Computed values

Compound	System	Theory	Remark	Result
Zn and W co-doped wurtzite GaN (25% and 8.33% of cation sites, respectively)	zero pressure, single Ga32Zn12W4N48 SQS realization, uniform (no nucleation or domain walls) switching through the layered hexagonal structure	r²SCAN	not checked against measurements; an electronic state is unsure; a structure has almost no gap, so the k-mesh may be too coarse	switching barrier 347.5 meV per formula unit; energy of the reversed state relative to the start, with the dopants left in place 14.8 meV per formula unit
amorphous In-Ga-Zn-O (In:Ga:Zn = 2:3:1)	Ga atom (bonded to 5 O at 1.84 to 2.13 Å), melt-quench model no. 6, without defects	r²SCAN	such values missed their lab check; a learned potential made the glass	quadrupole coupling C_Q of ⁷¹Ga 10.0 MHz; field-gradient asymmetry η 0.72
an extra Ag atom in amorphous Si3N4	charge +1, mean over cells	r²SCAN	a learned potential made the glass	Bader charge of Ag (at the transition state of migration) 0.46 e; net spin moment (at the transition state of migration) 0.0 μB; distance from Ag to its nearest atom (at the transition state of migration) 2.15 Å; strain energy of the glass (at the transition state of migration) 1.80 eV
antipolar o-Hf0.75Zr0.25O2 (Pbca) with Ge substituted at 3.12% of the cation sites	zero stress, one Hf23Zr8GeO64 special quasirandom structure (SQS)	LDA	not checked against measurements	energy relative to the polar Pca21 phase -8.5 meV per formula unit
the second intermediate in the aqueous cleavage of the Si-As bond of SiH2(OH)-AsH2 (a cluster model of arsenic-doped silicon) by water (helped by NH3)	3 further explicit waters, etchant at 1 mol/L, associative path; at this point: with the bond broken and a new group on the center	B3LYP-D4/C-PCM	-	Si-As distance (bond to the leaving group) 4.359 Å
Si2N2O	recoiling O atom, sinoite structure, axes c < b < a, bonded to 2 Si, 200-atom cell at 0 K, kicked along [-0.15 1 0.99], 64° from pointing at a bonded neighbour, on a line that passes 0.7 Å from the O atom 3.3 Å ahead	r2SCAN molecular dynamics	this method missed its lab check in oxides	threshold displacement energy (for any lasting damage) 15.0 eV; threshold displacement energy (for a Frenkel pair, not necessarily of the struck atom) 15.0 eV
the gas-phase abstraction Cu(dmap)2 + OH → Cu(CH3N(CH2)CH2CH(CH3)O)(dmap) + H2O	dmap: 1-dimethylamino-2-propoxide	ωB97M-V//ωB97X-D3(BJ)	this method missed its lab check on activation energies; spin-contaminated	activation enthalpy at 298 K (from separated reactants, singlet path) -17.6 kJ/mol
product complex of the gas-phase silylation Ti(N(CH3)2)2Cl2 + Si2H6 → Ti(N(CH3)2)(SiH3)Cl2 + SiH3N(CH3)2	spin singlet	PW6B95-D3(BJ)//ωB97X-D3(BJ)	not checked against measurements	enthalpy at 298 K relative to the separated reactants 16.9 kJ/mol